DFT results

compound, symmetry, functional, strongest infrared line [cm-1], strongest infrared line's intensity [km/mol], total infrared intensity [km/mol], highest polar longitudinal frequency [cm-1]
ScSnO₂F, P4mm, r²SCAN, 287, 1884, 4456, 653
pyrochlore Y2Ti2O7, Fd-3m, r²SCAN, 128, 6718, 19272, 732
NaMnP, P4/nmm, r2SCAN and HSE06, 284, 432, 684, 333
Ge2S3, Pnma, r2SCAN+rVV10 and r2SCAN, 207, 625, 2069, 369
K2ThF6, P-62m, r²SCAN, 163, 605, 2118, 440
NaAuO2, Cmcm, r²SCAN, 557, 1078, 1616, 690
Ni₇(TeO₃)₆Cl₂, R3̄, r2SCAN+U and HSE06, 668, 3530, 16520, 806
Y2SiO5, Pnma, r²SCAN, 289, 1152, 6964, 1016